Simulation summary

Within r2SCAN+D3(BJ), BiSbI₆ (P312) is found to have an effective mass of electrons of 0.40 m₀.
chromium silicon tritelluride (CrSiTe₃) (R-3) was studied in vdW-DF-cx (remark: doubtful: the result may have an error that comes from the set-up or the analysis), where its effective mass of electrons equals 0.36 m₀.
CsYCdTe2Se (Cmcm) was studied in DFT-PBE, where its effective mass of electrons equals 0.32 m₀.
A 2D form of WMoS₂Te₂ (Cm) (1L nanosheet) was studied in r2SCAN+D3(BJ), where its effective mass of electrons equals 0.47 m₀.
A 2D form of ScInSe₃ (P3m1) (1L nanosheet) was studied in PBE+D3(BJ), where its effective mass of electrons equals 0.19 m₀.
A 2D form of SrFI (P4/nmm) (1L nanosheet) was studied in PBE+D3, where its effective mass of electrons equals 0.38 m₀.
Bi₂BrI₅ (Cm) was studied in PBE+D3(BJ), where its effective mass of electrons equals 0.39 m₀.
Ti₂GeO₆ (C222) was studied in rSCAN (remark: doubtful), where its effective mass of electrons equals 1.65 m₀.
Within rev-vdW-DF2, Cr₂F₃Cl₃ (R3) is found to have an effective mass of electrons of 4.29 m₀.
SnSiO₄ (Pmn2₁) was studied in mBJ, where its effective mass of electrons equals 0.36 m₀.
A 2D form of SnPtS₄ (P2/m) (1L nanosheet) was studied in DFT (LDA), where its effective mass of electrons equals 0.51 m₀.
Within optB88-vdW, a 2D form of WMoS₂Se₂ (Cm) (1L nanosheet) (remark: doubtful) is found to have an effective mass of electrons of 0.49 m₀.
InGaAu₂S₆ (P1) was studied in DFT-PBE (remark: doubtful), where its effective mass of electrons equals 0.83 m₀.
Within PBE+D3, Mg₂CdHgI₈ (Pm) is found to have an effective mass of electrons of 0.38 m₀.
Within DFT (LDA), a sheet of ScBiSb2Te6 (Pm) (2 layers) (remark: doubtful) is found to have an effective mass of electrons of 0.27 m₀.
A 2D form of CdGeBr₄Cl₂ was studied in optB88-vdW, where its effective mass of electrons equals 1.91 m₀.